Computed values

Within r2SCAN+rVV10, a tetragonal Bi2SnCd(103) slab [I-42d] is found to have a surface energy γ of 0.5 J/m².
a rhombohedral AlSc7O12(21-34) slab [R-3] was studied in r²SCAN, where its surface energy γ equals 1.5 J/m².
The (10-12) surface of MgHf2N3 [P-3m1] was studied in r²SCAN, where its surface energy γ equals 1.5 J/m².
The (010) surface of SrLa3Cr2Ru2O12 [P1] was studied in r²SCAN, where its surface energy γ equals 1.4 J/m².
Within r²SCAN, a monoclinic YNaCs2Br6(101) slab [P21/c] is found to have a surface energy γ of 0.2 J/m².
The (001) facet of monoclinic CuReO4 (copper(I) perrhenate) [P21/c] was studied in r2SCAN+U+rVV10, where its surface energy γ equals 0.3 J/m².
Within r2SCAN+rVV10, the (001) surface of CsSi2P3 [P-4m2] is found to have a surface energy γ of 0.2 J/m².
a monoclinic gadolinium sesquioxide(20-1) slab [C2/m] was studied in r²SCAN, where its surface energy γ equals 0.9 J/m².
Within rev-vdW-DF2, the (010) surface of La3In2Se5 [Cmmm] is found to have a surface energy γ of 0.3 J/m².
Within r²SCAN, the (100) surface of MgCdAs4 [P21/c] is found to have a surface energy γ of 0.4 J/m².
Within r2SCAN+rVV10, the (11-20) facet of rhombohedral CsBO2 (caesium metaborate) [R-3c] is found to have a surface energy γ of 0.4 J/m².
an orthorhombic Ir2CaB2(110) slab [Fddd] was studied in r2SCAN+rVV10, where its surface energy γ equals 2.0 J/m².